Computed values

When a single Bi_ad on Si(111) with all top-layer Si atoms singly H-terminated (unreacted with the surface) is calculated with HSE06+D3(BJ)//r2SCAN+rVV10 (remark: the same calculation in r2SCAN+rVV10 missed its lab check; rests on an intact structure that is metastable against reacting with the surface), the binding energy against the free atom (positive if bound) is 0.32 eV.
When one Al adatom on the clean monoclinic HfO2(-111) surface (unreacted with the surface) is calculated with HSE06+D3(BJ)//r2SCAN+rVV10 (remark: the same calculation in r2SCAN+rVV10 missed its lab check; rests on an intact structure that is metastable against reacting with the surface), the binding energy against the free atom (positive if bound) is 2.37 eV.